| formula | space group | system | functional | remark | result |
|---|---|---|---|---|---|
| reaction Al(N(CH3)2)(CH3)* → Al(N(CH3)2)* + CH3* on Al/Sc-terminated Al3Sc(111) | - | - | rev-vdW-DF2 | this method missed its lab check | transition-state energy relative to the adsorbed reactant 1.34 eV |
| amorphous Al2O3 with 7.2 OH/nm² | - | reaction [C4H9O3P]H* + Mo(NtBu)2(NMe2)2 → [C4H9O3P]Mo(NtBu)2(NMe2)* + HNMe2 (Mo(NtBu)2(NMe2)2 = bis(tert-butylimido)bis(dimethylamido)molybdenum) at a full inhibitor layer of butylphosphonic acid (bound by BuPO3H2 + OH* → PC4H10O3* + H2O; 5.4 per nm²), less one molecule per cell,, cell footprint 1.11 nm² | ωB97M-V//r2SCAN+rVV10 | not checked against measurements; a chelated product may be lower; one patch of a glass that a learned potential made; the reference layer relaxed to a lower form; the slab has a lower form | energy change of reaction from isolated reactants to adsorbed products -1.76 eV; reaction energy between isolated reactants and isolated products -1.40 eV |
| TiSi2 | Fddd | Pd on Ti's site, with a the shortest axis and c the longest | RPBE + defect scattering theory | not checked against measurements | average residual resistivity per at.% over crystal directions, dilute limit 38.8 μΩ cm per at.% |
| molybdenum–bismuth neutral-atom pair in isolation | - | collision: head-on, energy: CM frame, electronic state: lowest found | scalar-relativistic Hartree-Fock | not checked against measurements | apsis of the collision at 300 eV 1.008 Å; apsis of the collision at 1000 eV 0.751 Å; apsis of the collision at 3000 eV 0.548 Å |
| Si dangling bond (backed by three O) with added H near the interface of nitrided SiO2 on Si(001) | - | 5.9 Å into the a-SiO2 from interface 1 | r2SCAN | one site in one model; a lower structure may be missing; the same calculation in HSE06 missed its lab check | passivation reaction energy referenced to molecular H2 (E_F at Si mid-gap, negative = exothermic) -1.77 eV |
| β-Si3N4 | P63/m | P on Si's site next to interstitial H, charge +1, spin 1/2, about C1 symmetry | DD-PBE0 on HSE06 geometries | this charge is never the stable one | net spin magnetization summed over all H sites 0.81 electrons; net spin magnetization summed over all N sites 0.18 electrons; net spin magnetization summed over all P sites 0.00 electrons; net spin magnetization summed over all Si sites 0.00 electrons |
| (110)-oriented ZnF2 surface | - | ligand transfer F* + SiHCl(CH3)2 → Cl* + SiHF(CH3)2, which hands Cl to a top Zn atom (originally bonded to 5 F), simulation cell with a 1.65 nm² cross-section parallel to the surface | transition-state theory on rev-vdW-DF2//r2SCAN+rVV10 | r2SCAN+rVV10 missed its lab check on barriers | lg(r/s⁻¹) per free surface site at 150 °C, starting from the gas at a pressure of 1 Torr 0.5; lg(r/s⁻¹) per free surface site at 250 °C, starting from the gas at a pressure of 1 Torr 0.5; lg(r/s⁻¹) per free surface site at 350 °C, starting from the gas at a pressure of 1 Torr 0.5; log10 of the first-order rate constant in s⁻¹ for reaction of the adsorbed reactant at 150 °C 2.1; log10 of the first-order rate constant in s⁻¹ for reaction of the adsorbed reactant at 250 °C 4.1; log10 of the first-order rate constant in s⁻¹ for reaction of the adsorbed reactant at 350 °C 5.5 |
| gas-phase dissociative electron attachment e⁻ + WF5(NHMe) → WF5 + NHMe⁻ | - | - | r2SCAN-D4//ωB97X-D3(BJ) | not checked against measurements | 0 K thermochemical limit for the reaction 3.18 eV |
| low-density a-InGaZnO4 (ρ = 5.53 g/cm³) | - | Zn atom (bonded to 4 O at 1.90 to 2.10 Å), no defects, quench #7 | LAK on r2SCAN geometries | such values missed their lab check; a learned potential made the glass | electric quadrupole interaction constant C_Q(⁶⁷Zn) 25.2 MHz |
| gas-phase dissociative ionization e⁻ + Mo(CO)4(CNMe) → Mo(CO)3(CNMe)⁺ + CO + 2 e⁻ | - | CNMe: methyl isocyanide | PBE0-D3(BJ)//ωB97X-D3(BJ) | not checked against measurements | 0 K thermochemical limit for the reaction 8.97 eV |
| Cl in place of one N atom 4.8 Å below the N-terminated ε-TaN(10-11) surface | - | - | rev-vdW-DF2 | this method missed its lab check on pure metals | substitution energy (Cl taken from gaseous HCl minus ½ H2, N returned to gaseous NH3 minus 3/2 H2) 5.69 eV |
| free-standing slab model of the (011) surface of polar orthorhombic Pmn2_1 HfO2 containing 5 cation layers | - | indexed on a 3.4 × 5.1 × 3.8 Å cell, with 1 × (OH⁻ added on the positive face and H⁺ added on the negative face) per 43 Å² cell, faces named by its polarization as cut | r2SCAN+rVV10 | not checked against measurements; the film left that phase as it relaxed, and what it became depends on the search; sensitive to the arrangement of H | vacuum level offset ΔE_vac (positive polar face minus negative polar face) -1.17 eV |